PtTe5 (space group Cmmm), gold-for-platinum substitution (Au(Pt)), site fraction 1/6 by PET-OMat-S (machine-learned potential) -> substitution energy E_sub 0.80 eV
BaCoSi2 (space group Pmmn), strontium-for-barium substitution (Sr(Ba)), site fraction 1/8 by r²SCAN -> substitution energy E_sub 0.07 eV
Co2NiRu (space group P-6m2), iron-for-ruthenium substitution (Fe(Ru)), site fraction 1/9 by r²SCAN -> substitution energy E_sub -0.59 eV
NiZnAl4 (space group Fddd), Fe substituting for Al, 1 in 16 by HSE -> substitution energy E_sub 1.15 eV
NiO2Te (space group R-3m), fluorine-for-oxygen substitution (F(O)), site fraction 1/16 by r²SCAN (remark: doubtful) -> substitution energy E_sub -1.63 eV
AlCo3 (space group Fm-3m), iron-for-cobalt substitution (Fe(Co)) (next to 4 Al and 4 Co), site fraction 1/24 by SOGGA (remark: doubtful: it includes the strain energy of another functional's geometry) -> substitution energy E_sub 0.11 eV
Ba2Nb5O9 (space group P4/mmm), sodium-for-niobium substitution (Na(Nb)) (5-fold site), site fraction 1/10 by GGA-PBEsol -> substitution energy E_sub 1.34 eV
YScCu2O2Se2 (space group P4mm), Pb substituting for Y, 1 in 4 by HSE (remark: doubtful: it includes the strain energy of another functional's geometry) -> substitution energy E_sub 6.50 eV
Ge2Hf3 (space group P4/mbm), ruthenium-for-germanium substitution (Ru(Ge)), site fraction 1/12 by GGA-PBEsol -> substitution energy E_sub 1.64 eV
cubic perovskite BaNbO3 (space group Pm-3m), W substituting for Nb, 1 in 7 by BEEF-vdW (remark: doubtful: it includes the strain energy of another functional's geometry) -> substitution energy E_sub 2.60 eV
AuInSe3Sn (space group Cmcm), lead-for-tin substitution (Pb(Sn)), site fraction 1/6 by HSE (remark: doubtful: it includes the strain energy of another functional's geometry) -> substitution energy E_sub -0.27 eV
InLaZn (space group P31m), gallium-for-zinc substitution (Ga(Zn)) (next to 3 In and 6 La), site fraction 1/9 by r²SCAN -> substitution energy E_sub -0.55 eV
AgCu2Ni3Sn2 (space group P-4m2), platinum-for-silver substitution (Pt(Ag)), site fraction 1/4 by r2SCAN+SOC -> substitution energy E_sub -1.20 eV
Ni3Ga7 (space group Im-3m), Fe substituting for Ni, 1 in 12 by r²SCAN -> substitution energy E_sub 1.74 eV
BiSb2GaSe6, Zn substituting for Ga in a sheet, 1 in 4 by MACE-MPA-0 (machine-learned potential) -> substitution energy E_sub 0.21 eV
Al4Np (space group C2/c), zinc-for-aluminum substitution (Zn(Al)) (12-fold site), site fraction 1/24 by BEEF-vdW (remark: not the ground state; doubtful: it includes the strain energy of another functional's geometry) -> substitution energy E_sub 0.38 eV